formula	system	functional	remark	result
gaseous B(OH2)	name: aquaboron	binary-encounter-Bethe (BEB) theory on Hartree-Fock orbitals with an ωB97M-V threshold	this method missed its lab check	peak total electron-impact ionization cross section 5.39 Å²
gaseous Mg(NH2)(OtBu)	name: amido(tert-butoxo)magnesium	binary-encounter-Bethe (BEB) theory on Hartree-Fock orbitals with an ωB97M-V threshold	this method missed its lab check	peak total electron-impact ionization cross section 17.4 Å²
gaseous Mg(NH2)(OiPr)	name: amido(isopropoxo)magnesium	binary-encounter-Bethe (BEB) theory on Hartree-Fock orbitals with an ωB97M-V threshold	this method missed its lab check	peak total electron-impact ionization cross section 14.9 Å²
gaseous FeO2	name: iron dioxide	binary-encounter-Bethe (BEB) theory on G0W0 levels//ωB97X-D3(BJ)	not checked against measurements; a ground state's spin is unsure	peak total electron-impact ionization cross section 6.83 Å²; electron energy at the peak of the ionization cross section 102 eV
gaseous MoCl5(NMe3)	name: pentachloro(trimethylamine)molybdenum	binary-encounter-Bethe (BEB) theory on G0W0 levels//ωB97X-D3(BJ)	not checked against measurements	peak total electron-impact ionization cross section 34.3 Å²; electron energy at the peak of the ionization cross section 70 eV
gaseous Mn(EtCp)(OH)	name: (ethylcyclopentadienyl)(hydroxo)manganese	binary-encounter-Bethe (BEB) theory on G0W0 levels//ωB97X-D3(BJ)	not checked against measurements	peak total electron-impact ionization cross section 23.3 Å²; electron energy at the peak of the ionization cross section 78 eV
gaseous Hf(iPr)(NMe2)3	name: tris(dimethylamido)(isopropyl)hafnium	binary-encounter-Bethe (BEB) theory on Hartree-Fock orbitals with an ωB97M-V threshold	not checked against measurements	peak total electron-impact ionization cross section 35.7 Å²; electron energy at the peak of the ionization cross section 75 eV
gaseous GaMe(dmae)	name: (2-dimethylaminoethoxo)(methyl)gallium	binary-encounter-Bethe (BEB) theory on Hartree-Fock orbitals with an ωB97M-V threshold	this method missed its lab check	peak total electron-impact ionization cross section 19.6 Å²